At the SevenNet-0 (machine-learned potential) level, ZrScO (space group P4/nmm, tetragonal) shows a cell volume per atom of 15.5 A^3/atom.
According to GGA-PBEsol, AuLiH<sub>2</sub> (space group R-3m, rhombohedral) (uniaxially strained by +3% along [0001], zero transverse strain) (remark: doubtful: the gap is so narrow that the bands may be crossed or inverted) has a computed minimum direct energy gap of 0.260 eV.
At the HSE level, K<sub>2</sub>SiF<sub>2</sub>Cl<sub>4</sub> (space group C2/m, monoclinic) shows a computed VBM–CBM gap of 5.93 eV.
According to WC, HfPbO<sub>3</sub> (space group R3m, rhombohedral) (-0.75% biaxial strain parallel to (0001)) has a strain energy per atom of 1.514 meV per atom and a mean in-plane stress σ<sub>∥</sub> (positive = tensile) of -2.131 GPa.